Computed values

At the PBEsol on r2SCAN+rVV10 geometries level, perovskite SrZrO3 with 1 Ca for Zr and 1 O vacancy in 8 formula units (lowest arrangement found, stress-free, space group P1, pseudocubic axes a ≤ b ≤ c) (remark: not checked against measurements) shows an average Born effective charge of Sr along the a axis of 2.59 e, an average Born effective charge of Sr along the b axis of 2.41 e, a mean Born effective charge Z*_cc of Sr of 2.43 e, an average Born effective charge of Zr along the a axis of 5.45 e, an average Born effective charge of Zr along the b axis of 5.66 e and a mean Born effective charge Z*_cc of Zr of 5.67 e.

According to PBEsol on r2SCAN+rVV10 geometries, perovskite SrTiO3 with 4 Ca for Sr in 8 formula units (one quasi-random cell, (111) film at +2% biaxial strain, space group P1, pseudocubic axes a ≤ b ≤ c) (remark: not checked against measurements) has an average Born effective charge of Sr along the a axis of 2.48 e, an average Born effective charge of Sr along the b axis of 2.55 e, a mean Born effective charge Z*_cc of Sr of 2.65 e, an average Born effective charge of Ca along the a axis of 2.57 e, an average Born effective charge of Ca along the b axis of 2.53 e and a mean Born effective charge Z*_cc of Ca of 2.49 e.